Cd₅SSe₄ (R3m, #160) | SevenNet-l3i5+D3(BJ) (machine-learned potential) | bulk modulus B0: 51 GPa
copper iron diselenide (P4̄m2, #115) | rVV10 (remark: not the ground state) | bulk modulus B0: 27 GPa
SrCd₂PbTeSe₃ (Pm, #6) | PBEsol | bulk modulus B0: 40 GPa
Ti3Ir2Si3 (P-62m) | PET-OMAD-S (machine-learned potential) | bulk modulus B0: 167 GPa
AgTl₂AsTe₂ (I4̄m2, #119) | PET-MAD-S 1.6 (machine-learned potential) | bulk modulus B0: 43 GPa
In₄BP₅ (R3m, #160) | PET-OMat-S (machine-learned potential) | bulk modulus B0: 65 GPa
Na₂GeBrCl₃ (Amm2, #38) | LDA | bulk modulus B0: 24 GPa
Ca₂Br₇Cl (P1, #1) | PBEsol | bulk modulus B0: 15 GPa